First-principles data

Formula & System & Method & Remark & Nuclear quadrupole coupling constant C_Q of ¹⁷O [MHz] & Asymmetry parameter η of the electric field gradient tensor \\
\hline
amorphous form of InGaZnO4 & O atom (bonded to 3 In and 1 Zn at 1.89 to 2.27 Å), defect-free quenched configuration #8 & r²SCAN & such values missed their lab check; a learned potential made the glass & 2.16 & 0.49 \\